PBEsol predicts that a (11-20) slab of 2H-gallium(III) phosphide (5.7 Å thick) has an ionization energy of 5.7 eV. In the lab, GaP (F-43m) shows an ionisation energy of 6.01 eV.
r2SCAN+D3(BJ) predicts that a Se-on-I substitution in a sheet of CaTlTeI (substitution level 1/9) (remark: doubtful) has an ionization energy of 6.2 eV.
PBEsol predicts that a (100) slab of Cs2TiBr5I [No. 107] (11.5 Å thick) has an ionization energy of 6.0 eV.
r2SCAN+D4 predicts that the (010) surface of InGa3N3As [Cm] (3.5 Å film) has an ionization energy of 5.6 eV.
rVV10 predicts that a two-dimensional structure of CaPS3 [No. 148] (3-layer) has an ionization energy of 6.9 eV.
HSE06 gives a (001) slab of LiInSi2O6 [No. 15] (5.1 Å thick) an ionization energy of 7.0 eV.
HSE06 predicts that a (10-10) slab of indium tin bromide InSnBr3 [No. 148] (4.5 Å thick) has an ionization energy of 6.2 eV.
PBEsol predicts that a (100) slab of CuHg2BS4 [No. 82] (10.9 Å thick) has an ionization energy of 5.6 eV.
HSE06 predicts that a (100) slab of intermetallic FrNa2Bi [No. 59] (8.2 Å thick) (remark: doubtful: this k-mesh is coarse for a metal) has an ionization energy of 3.2 eV.
rVV10 gives a two-dimensional structure of copper chromium sulfide Cu2CrS4 [No. 111] (2-layer) an ionization energy of 5.5 eV.
HSE12 gives a (100) slab of yttrium indium selenide YInSe3 [No. 11] (20.9 Å thick) an ionization energy of 6.3 eV.
HISS gives Zn substituting for Cd in a sheet of CdI2 (1 in 16) an ionization energy of 7.3 eV.
PBEsol predicts that a (100) slab of Ba3GeO [No. 62] (7.5 Å thick) has an ionization energy of 1.9 eV.
optB88-vdW predicts that a (11-20) slab of cesium hexafluoroaurate(V) (CsAuF6) [No. 148] (4.0 Å thick) has an ionization energy of 8.7 eV.
HISS gives a two-dimensional structure of VNICl3 [No. 2] (1 layer thick) an ionization energy of 7.8 eV.
HISS gives a (001) slab of clinopyroxene CaZnGe2O6 [No. 15] (10.5 Å thick) an ionization energy of 8.0 eV.
HSE06+D3 gives a two-dimensional structure of indium gallium selenide InGaSe2 [No. 51] (2-layer) an ionization energy of 6.1 eV.
r²SCAN predicts that a (010) slab of yttrium nickel bromide Y6NiBr10 [No. 2] (8.1 Å thick) has an ionization energy of 4.1 eV.
rVV10 predicts that a two-dimensional structure of CdI2-type silicon(IV) sulfide (1 layer thick) has an ionization energy of 6.6 eV.
HSE06 predicts that a (001) slab of gold bismuth arsenide AuBiAs [No. 198] (6.6 Å thick) (remark: doubtful: this k-mesh is coarse for a metal) has an ionization energy of 4.8 eV.
r²SCAN predicts that a (110) slab of lead sulfide Pb6S5 [No. 12] (5.9 Å thick) has an ionization energy of 3.0 eV.
HSE06 gives neutral antisite vanadium on the P sublattice in a sheet of vanadium oxyphosphate (VPO5) (28 atoms/cell) an ionization energy of 8.8 eV.
SCAN gives a (110) slab of lithia (Li2O) [No. 225] (4.9 Å thick) an ionization energy of 5.0 eV.
LDA predicts that a (110) slab of barium hafnium tungsten nitride BaHfWN4 [No. 11] (7.9 Å thick) has an ionization energy of 4.1 eV.